Compound & Case & Functional & Remark & Thermodynamic threshold energy at 0 K [eV] \\
\hline
RuI(CO)$_2$ + I⁻ channel of DEA to gaseous RuI$_2$(CO)$_2$ & - & ωB97M-V//ωB97X-D3(BJ) & not checked against measurements & -1.02 \\
gas-phase dissociative electron attachment e⁻ + MeOCH2CH2OMe → CH3OCH2CH2OCH2 + H⁻ & parent molecule: 1,2-dimethoxyethane & PBE0-D3(BJ)//ωB97X-D3(BJ) & not checked against measurements & 3.34 \\
gas-phase dissociative electron attachment e⁻ + SiHMe3 → SiHMe2⁻ + CH3 & - & CCSD(T)//ωB97X-D3(BJ) & not checked against measurements & 2.90 \\
gas-phase dissociative ionization e⁻ + Ni(iPr-amd) → Ni + iPr-amd⁺ (rearranged) + 2 e⁻ & iPr-amd: N,N'-diisopropylacetamidinato & B2GP-PLYP-D3(BJ)//ωB97X-D3(BJ) & not checked against measurements & 8.83 \\
the gas-phase dissociative electron attachment e⁻ + ZrCp(NMe2)3 → ZrCp(NMe2)2 + NMe2⁻ & - & B2GP-PLYP-D3(BJ)//ωB97X-D3(BJ) & not checked against measurements & 3.21 \\
gas-phase ion-pair formation e⁻ + Zr(NHMe)(OMe)3 → Zr(OMe)3⁺ + NHMe⁻ + e⁻ & - & PBE0-D3(BJ)//ωB97X-D3(BJ) & not checked against measurements & 9.33 \\
gas-phase dissociative electron attachment e⁻ + SnH2(tBu) → SnH(tBu)⁻ + H & - & CCSD(T)//ωB97X-D3(BJ) & not checked against measurements & 0.90 \\
gas-phase dissociative ionization e⁻ + MoMeCl3 → MoMeCl2 + Cl⁺ + 2 e⁻ & - & CCSD(T)//ωB97X-D3(BJ) & not checked against measurements & 16.62 \\
gas-phase ion-pair formation e⁻ + Ti(NCO)(OMe)3 → Ti(NCO)(OMe)2⁺ + OCH3⁻ + e⁻ & - & B2GP-PLYP-D3(BJ)//ωB97X-D3(BJ) & not checked against measurements & 9.72 \\
gas-phase dissociative electron attachment e⁻ + AlMe2(tBu) → AlMe(tBu)⁻ + CH3 & - & r²SCAN-D4//ωB97X-D3(BJ) & not checked against measurements & 2.34 \\
gas-phase ion-pair formation e⁻ + Ir(hfac)(CO) → Ir(hfac)⁻ + CO⁺ + e⁻ & hfac: hexafluoroacetylacetonato & ωB97M-V//ωB97X-D3(BJ) & not checked against measurements; spin-contaminated & 15.26 \\
dissociative electron attachment to gas-phase TaH$_2$F$_3$ yielding TaHF$_3$⁻ + H & - & B2GP-PLYP-D3(BJ)//ωB97X-D3(BJ) & not checked against measurements & 1.56 \\